Calculated properties

We ran r²SCAN+rVV10 on K2Se3 in Immm, orthorhombic and found that its mass density is 3.73 g/cc, its energy above the convex hull of competing phases is 46 meV atom⁻¹ and its E_coh per atom is 2.90 eV/atom. Experiment gives K2Se3 (Cmc21) a density of 3.31 g/cm³ (directly measured, not X-ray density). When Ba3ReN4I in I4/mcm, tetragonal is calculated with r2SCAN, the mass density is 6.24 g/cc, the energy above the convex hull of competing phases is 217 meV atom⁻¹ and the E_coh per atom is 4.66 eV/atom. We ran r²SCAN+rVV10 on Cs2PbGeI6 in R-3 and found that its mass density is 4.89 g/cc, its energy above the convex hull of competing phases is 30 meV atom⁻¹ and its E_coh per atom is 2.78 eV/atom. When Mg3InS4 in P4/mmm, tetragonal is calculated with r²SCAN+rVV10, the middle principal plasma frequency normalised by the highest is 1. When KNaTi2O5 in Cm, monoclinic is calculated with r2SCAN, the magnetization M is 0.00 μB/atom. When Na5PS4Br2 in Amm2, orthorhombic is calculated with PBEsol, the mass density is 2.41 g/cc. We ran isotropic Eliashberg theory in PBEsol on TiIn3 in I4/mmm, tetragonal and found that its superconducting Tc within the isotropic approximation to Eliashberg theory is 0.0 K. When ZrSnN2 in R3m, rhombohedral is calculated with r2SCAN, the mh* along the heaviest direction is 2.43 m_0, the vertical energy spacing from the valence band edge to the next band below is 1.31 eV, the minimum interband spacing to the next-higher band over near-edge electron states is 2.07 eV and the minimum VB1–VB2 splitting over states near the VBM is 0.90 eV.